## O⁻ + HfO⁺ ion-pair channel of gas-phase HfO2 under electron impact
PBE0-D3(BJ)//ωB97X-D3(BJ) results
remark: not checked against measurements
thermodynamic threshold energy at 0 K: 11.81 eV

## a Ge dangling bond (backed by two Ge and one O) near the interface of GeO2 on Ge(001), 0.9 Å into the Ge from interface 1, total charge 0, reaction: Ge-H + H′2 → Ge-H′ + HH′
HSE results
remark: one path at one site in one model; an end point may not be fully relaxed; not checked against measurements
reaction energy, ΔE: -0.19 eV